According to PBEsol, Y8CuSe7 (yttrium copper selenide) (I4/mmm, tetragonal) has an electronic density of states near the Fermi level (within about 0.4 eV) of 0.479 states/eV per atom.
According to r²SCAN, Ti substituting for Nb (next to 4 Nb and 8 Pt) in Nb4RhPt3 (P4/mmm) (1 in 16) has a unit-cell edge length a of 2.807 Å, a cell length c of 16.22 Å, a mean dopant–neighbour distance over the 12 closest atoms of 2.826 Å and a volume change per atom of -0.374 %.
At the HSE06 level, the (110) surface of Cs3H2F (I4/mmm) (9.2 Å film) shows an electron affinity χ of 0.58 eV.
At the HSE06 level, Pt substituting for Fe in Ta4FeP (P4/mcc) (1 in 4) shows a substitution energy of -2.21 eV.